DFT results

K2O7PbTa2 (I4/mmm) was studied in SevenNet-0 (machine-learned potential), where its mean atomic volume equals 14.9 Å³/atom.